{"formula": "Sr6Ca6SnSi5 (strontium calcium tin silicide)", "sg": "P-6", "xc": "CAM-B3LYP", "remark": "doubtful: it includes the strain energy of another functional's geometry", "energy of mixing ΔE_mix (reference states: SrCaSn and SrCaSi, both in space group P-62m) [meV per atom]": -0.408}